First-principles data

chalcopyrite CuAlS₂, (110) surface, film thickness 3.8 Å by DFT (LDA) -> E_surf 0.64 J/m2
Cd, (001) film, ca. 11 Å thick, outermost cadmium exchanged for zinc by optB86b-vdW -> work function Φ 4.40 eV
TaNiSi in F-43m, (110) surface, 7.9 Å film by DFT-PBEsol -> mean nearest-neighbor separation 2.371 Å, slab thickness between the outermost nuclei 6.190 Å, smallest interatomic separation 2.300 Å
WMoN in R3m, No. 160, (112̄0) surface, film thickness 7.2 Å by DFT-PBEsol -> mean nearest-neighbor separation 2.042 Å, slab thickness between the outermost nuclei 6.043 Å, smallest interatomic separation 1.942 Å
SbInSe2Te, sheet by hybrid DFT (HSE06) (remark: doubtful) -> electron affinity χ 3.89 eV
GaAlAs₂ in Cm, No. 8 by HSE06@PBE -> theoretical minimum direct band gap 1.693 eV
PdNiSi in P6̄2m, No. 189 by DFT-PBE -> atomic volume 12.8 A^3/atom
In₆AlGaP₈ in Pm, No. 6 by HSE06@PBE -> theoretical electronic band gap 1.53 eV
α-CdSO₄, (100) surface, film thickness 9.9 Å by DFT-PBE -> E_surf 0.32 J/m2
TaNbFe₄Al₂ in R3̄m, No. 166 by DFT-PBE -> formation energy per atom -0.42 eV per atom
BaSiN₂ in Cmce, No. 64, (001) surface, film thickness 11.3 Å by SevenNet-0 (machine-learned potential) -> E_surf 1.10 J/m2
CdO in F-43m, neutral Cd interstitial, 32-atom cell by revPBE -> theoretical ε(lowest unoccupied) − ε(highest occupied) 0.000 eV
Fe2PtPd in Pmmm, (110) surface, 6.5 Å film by revPBE -> magnetization M 1.71 μB per atom
SnGe₃ in P6₃mc, No. 186, V_Sn (q = 0) defect, 32-atom simulation cell by DFT-PBEsol -> average displacement of first-nearest-neighbor atoms away from the defect site -0.526 Å, largest host-atom relaxation distance 0.576 Å
NiCuAl₂ in P4/mmm, No. 123, (110) surface, film thickness 4.1 Å by DFT-PBEsol -> work function Φ 4.78 eV
Ge₃Si₂C in P3m1, No. 156, Si_C (q = 0) defect, 24-atom simulation cell by DFT (r2SCAN) -> mean density of states in a window of roughly ±0.4 eV centred on EF 0.091 states/eV per atom
GeSi₂ in Cm, No. 8, Ge_Si (q = 0) defect (site 2 of 8), 24-atom supercell, Si-rich conditions by RPBE (remark: doubtful: it includes the strain energy of another functional's geometry) -> energy of formation 0.01 eV
NaBiSSe in R3m, No. 160, (112̄0) surface, film thickness 8.2 Å by r2SCAN+D4 (remark: doubtful: it includes the strain energy of another functional's geometry) -> E_surf 0.50 J/m2
ZrTiSn₂S₈ in C2/m, No. 12 by hybrid DFT (HSE06) -> theoretical largest eigenvalue gap in the neighborhood of the Fermi level 0.956 eV, theoretical ε(lowest unoccupied) − ε(highest occupied) 0.956 eV
Cd₃Hg₂ZnTe₆ in P3m1, No. 156, In_Hg defect (site 2 of 2), 25% In doping by DFT-PBE (remark: doubtful) -> total magnetization of the cell 0.198 Bohr magnetons, largest on-site spin moment 0.049 Bohr magnetons
Cd₆SSe₂Te₃ in Cm, No. 8 by PBE+D3(BJ) -> formation energy per atom -0.43 eV per atom
Cs₃Rb₃Au₂Ge₈ in Pmm2, No. 25 by DFT (LDA) (remark: doubtful) -> hole effective mass mh* harmonically averaged over directions 0.400 m₀
InScGa₂O₆ in R3, No. 146, Al_Sc defect, 1 out of 4 by DFT-PBEsol -> substitution energy 1.57 eV
Hg₂SeTe in P3m1, No. 156, (112̄0) surface, film thickness 9.1 Å by DFT (r2SCAN) -> IP 5.53 eV